formula  symmetry  system  functional  remark  result
Cd5MgSe4Te2  P3m1  -0.8% uniaxial strain along [11-20]  PET-OMAD-S (machine-learned potential)  -  E_strain 0.232 meV/atom; stress along the uniaxial loading direction (positive for tension) -0.310 GPa
YMn2SnSi  I4mm, #107  +2% uniaxial strain along [110], other dimensions held  PET-OMat-S (machine-learned potential)  -  E_strain 4.077 meV/atom; stress along the uniaxial loading direction (positive for tension) 3.441 GPa
UIr2Ge2  I4/mmm, #139  +1% biaxial strain in the (001) plane  DFT-HSE06  not the ground state; doubtful  E_strain 3.442 meV/atom; mean in-plane normal stress in the tension-positive convention 2.958 GPa
VCo3  P63/mmc  -3% biaxial strain in the (10-10) plane, other dimensions held  MEAM (force field)  -  E_strain 28.47 meV/atom; mean in-plane normal stress in the tension-positive convention -14.58 GPa
Cu3AsSe4  I-42m  +0.5% biaxial strain in the (110) plane  MACE-MPA-0 (machine-learned potential)  -  E_strain 0.263 meV/atom; mean in-plane normal stress in the tension-positive convention 0.378 GPa
indium(III) nitride  P4_2/mnm, #136  -1.5% biaxial strain in the (001) plane  PET-OMat-S (machine-learned potential)  -  E_strain 3.975 meV/atom; mean in-plane normal stress in the tension-positive convention -2.446 GPa
C4H8N2O2Se  P-1, #2  +0.5% biaxial strain in the (010) plane  HSE06+D3  doubtful: the result may have an error that comes from the set-up or the analysis  E_strain -0.107 meV/atom
ZrSnS2Se2  Cm, #8  +3% biaxial strain in the (010) plane  PET-MAD-S 1.6 (machine-learned potential)  -  E_strain 11.47 meV/atom; mean in-plane normal stress in the tension-positive convention 2.334 GPa